DFT results

Within SOGGA11, a neutral Sc interstitial (Sc_i) in Sc2Mn2CSi2 (#139) (35 atoms/cell) (remark: doubtful) is found to have a total spin magnetic moment of the cell of 5.041 Bohr magnetons.

Within PBEsol, BaCuBSe3(100) surface (#12) (d_slab = 5.1 Å) is found to have a specific surface energy of 0.4 J/m^2.

Within PBEsol, BaAg2Te2(010) surface (#62) (d_slab = 6.9 Å) is found to have an E_vac − E_VBM of 4.1 eV.

CdPbHg6Se8 (#6) was studied in sX-LDA, where its calculated E_g equals 0.4 eV.

Within r2SCAN+rVV10, MnCo5Ga6 (#71) is found to have a density of states within about 0.4 eV of the Fermi energy of 0.456 states/eV per atom, a spin polarisation of the electronic states near the Fermi level of -0.23 % and a largest on-site spin moment of 3.394 Bohr magnetons.

CaPdSeO6 (#149) was studied in HSE06, where its calculated largest spacing between adjacent energy levels near the Fermi level equals 3.563 eV and its calculated HOMO-LUMO energy gap ΔE_HL equals 3.563 eV.

Within r2SCAN, As on the Te site (As_Te) (next to 2 Bi, 3 K and 1 Sc) in K2ScBiTe4 (#10) (sublattice concentration 1/16) is found to have a lattice parameter a of 7.734 Å, a cell parameter along the b axis of 4.382 Å, a c lattice constant of 8.542 Å, a ⟨d⟩ from the doped site to its 6 NNs of 3.137 Å and a per-atom volume change ΔV/V_0 of -1.121 %.

Within PBEsol, a neutral As vacancy (site 2 of 2) in Ga6AlP5As2 (Cm) (42-atom cell, from the pure elements) (remark: doubtful) is found to have a formation energy E_f of 3.3 eV.